DFT results

Calculations on indium orthophosphate (I4₁/amd, no. 141) with r2SCAN yield a Debye characteristic temperature from elastic data of 539.3 K.
With PET-OMAD-S (machine-learned potential), we obtain for Sn₂GeSi (P4̄m2, no. 115) (remark: without LO-TO splitting) a top zone-centre optical mode of 332 cm^-1.
With SCAN, we obtain for Al₂STe₂ (Imm2, no. 44) a ΔE_f of -0.73 eV/atom.
Calculations on Cu₄SnTe₄ (I4̄2m, no. 121) with PBEsol yield an elastic stiffness coefficient c33 of 92.01 GPa, an elastic stiffness coefficient c44 of 18.05 GPa, a Voigt-Reuss-Hill Poisson ratio ν_VRH of 0.369, an aggregate compressional wave velocity V_P of 3.369 km/s, a polycrystalline shear wave velocity of 1.536 km/s and a Debye characteristic temperature from elastic data of 179.0 K.
With MACE-MPA-0 (machine-learned potential), we obtain for γ′-NbCo₃ an average volume per atom of 12.2 Å3/atom.
Calculations on MoWS₆ (C2/m, no. 12) with GFN1-xTB (tight binding) yield an average volume per atom of 19.3 Å3/atom.
With r2SCAN, we obtain for Ga₂NSb (Pmc2₁, no. 26) (+2.4% uniaxial strain along [100], other dimensions held) a wavenumber of the lowest-lying optical phonon at the Brillouin zone centre (negative if imaginary) of 48.19 cm^-1.
With HSE06, we obtain for Hg₃ZnS₂Te₂ (Pmm2, no. 25) (+2.4% biaxial strain in the (001) plane) a calculated E_gap of 0.30 eV.